Within binary-encounter-Bethe (BEB) theory on G0W0 levels//ωB97X-D3(BJ), gaseous ClF4 (name: chlorine tetrafluoride) (remark: not checked against measurements) is found to have a total ionisation cross section σ_ion for 15 eV electrons of 0.0762 Å², a total ionisation cross section σ_ion for 20 eV electrons of 1.04 Å², a total ionisation cross section σ_ion for 30 eV electrons of 3.42 Å², a total ionisation cross section σ_ion for 50 eV electrons of 6.14 Å², a total ionisation cross section σ_ion for 70 eV electrons of 7.33 Å² and a total ionisation cross section σ_ion for 100 eV electrons of 7.89 Å².

Within binary-encounter-Bethe (BEB) theory on G0W0 levels//ωB97X-D3(BJ), gaseous HNO3 (name: nitric acid) (remark: not checked against measurements) is found to have a total ionisation cross section σ_ion for 15 eV electrons of 0.308 Å², a total ionisation cross section σ_ion for 20 eV electrons of 1.22 Å², a total ionisation cross section σ_ion for 30 eV electrons of 3.12 Å², a total ionisation cross section σ_ion for 50 eV electrons of 5.18 Å², a total ionisation cross section σ_ion for 70 eV electrons of 6.00 Å² and a total ionisation cross section σ_ion for 100 eV electrons of 6.30 Å².